Computed values

r²SCAN run on Rh₂Mg₃Sr₄ (#12) finished: resistivity times mean free path along worst axis = 35.5 ×10⁻¹⁶ Ω m²
r²SCAN run on ordered In₀.₇₅Ga₀.₂₅ (#59) finished: resistivity times mean free path along worst axis = 13.0 ×10⁻¹⁶ Ω m²
r²SCAN run on Zr3Fe8Al (R3m) finished: resistivity times mean free path along worst axis = 26.2 ×10⁻¹⁶ Ω m², spin polarisation of current = 29 %
r²SCAN run on CaMg6Ga (Amm2) finished: resistivity times mean free path along worst axis = 19.4 ×10⁻¹⁶ Ω m²
r²SCAN run on Ti₂ZrMg (#99) finished: resistivity times mean free path along worst axis = 28.0 ×10⁻¹⁶ Ω m²
r²SCAN run on YPt6Sb (P4/mmm) finished: resistivity times mean free path along worst axis = 29.6 ×10⁻¹⁶ Ω m²
r²SCAN run on PtAl2 (Pnma) finished: resistivity times mean free path along worst axis = 15.5 ×10⁻¹⁶ Ω m²
r²SCAN run on NiZr₂Sb (#11) finished: resistivity times mean free path along worst axis = 47.4 ×10⁻¹⁶ Ω m²
r²SCAN run on Ti2FeCoRh2Al2 (P-4m2) finished: resistivity times mean free path along worst axis = 40.1 ×10⁻¹⁶ Ω m²
r²SCAN run on Pd₆Ni₂Fe (#147) finished: resistivity times mean free path along worst axis = 15.3 ×10⁻¹⁶ Ω m², spin polarisation of current = 51 %
r²SCAN run on Pt₄TaSc (#12) finished: resistivity times mean free path along worst axis = 23.9 ×10⁻¹⁶ Ω m²
r²SCAN run on Zr4C2Se (R-3m) finished: resistivity times mean free path along worst axis = 138 ×10⁻¹⁶ Ω m², spin polarisation of current = 24 %
r²SCAN run on Y2AuB2 (Cmmm) finished: resistivity times mean free path along worst axis = 15.5 ×10⁻¹⁶ Ω m², spin polarisation of current = 4 %
r²SCAN run on ZnRhSr₂ (#38) finished: resistivity times mean free path along worst axis = 41.0 ×10⁻¹⁶ Ω m²
r²SCAN run on Rh₂B (#43) finished: resistivity times mean free path along worst axis = 13.5 ×10⁻¹⁶ Ω m²
r²SCAN run on In₂Ag₄MgLa (#166) finished: resistivity times mean free path along worst axis = 15.8 ×10⁻¹⁶ Ω m²
r²SCAN run on Y3RhIr2Sn3 (P-62m) finished: resistivity times mean free path along worst axis = 31.7 ×10⁻¹⁶ Ω m²
r²SCAN run on Pd₂Co (#71) finished: resistivity times mean free path along worst axis = 11.6 ×10⁻¹⁶ Ω m², spin polarisation of current = 25 %
r2SCAN+U run on CuNiAuO4 (Imma) finished: resistivity times mean free path along worst axis = 115 ×10⁻¹⁶ Ω m², spin polarisation of current = 58 %
r²SCAN run on CuNi₃Ge (#63) finished: resistivity times mean free path along worst axis = 11.4 ×10⁻¹⁶ Ω m²
r²SCAN run on Sr2AuGa3 (Pmm2) finished: resistivity times mean free path along worst axis = 53.4 ×10⁻¹⁶ Ω m²
r²SCAN run on In₅IrY (#123) finished: resistivity times mean free path along worst axis = 27.4 ×10⁻¹⁶ Ω m²
r²SCAN run on Os₂GdGeSi (#107) finished: resistivity times mean free path along worst axis = 15.5 ×10⁻¹⁶ Ω m², spin polarisation of current = 17 %
r²SCAN run on Al₄PtLaGe₂ (#166) finished: resistivity times mean free path along worst axis = 66.7 ×10⁻¹⁶ Ω m²
r²SCAN run on Ga₂MgLa (#62) finished: resistivity times mean free path along worst axis = 37.0 ×10⁻¹⁶ Ω m²
r²SCAN run on Mn₄GeSiC₂ (#187) finished: resistivity times mean free path along worst axis = 144 ×10⁻¹⁶ Ω m²
r²SCAN run on Ag₃Sr₂ (#63) finished: resistivity times mean free path along worst axis = 27.1 ×10⁻¹⁶ Ω m²
r2SCAN+rVV10 run on ZnLa₂CaN (#123) finished: resistivity times mean free path along worst axis = 15.8 ×10⁻¹⁶ Ω m²
r²SCAN run on NbBi₂CaO₈ (#65) finished: resistivity times mean free path along worst axis = 169 ×10⁻¹⁶ Ω m²
r²SCAN run on Mo4Cr (I4/m) finished: resistivity times mean free path along worst axis = 14.9 ×10⁻¹⁶ Ω m²
r²SCAN run on LaRhGa (Pnma) finished: resistivity times mean free path along worst axis = 28.0 ×10⁻¹⁶ Ω m²
r²SCAN run on Ga₂Cu₂Sr (#139) finished: resistivity times mean free path along worst axis = 18.1 ×10⁻¹⁶ Ω m²